LDA run on BaNbO2S [P4/mmm] finished: D_calc = 5.989 g/cm3, avg. NN distance rNN = 2.299 Å, lattice constant a = 4.120 Å, c-axis lattice parameter = 4.806 Å, Ba-site bond length averaged over the 12 nearest neighbours = 3.081 Å
PBEsol run on BaTaO3 [P63/mmc] finished: D_calc = 8.448 g/cm3, avg. NN distance rNN = 2.225 Å, lattice constant a = 5.942 Å, c-axis lattice parameter = 9.420 Å, Ta-site bond length averaged over the 6 nearest neighbours = 2.053 Å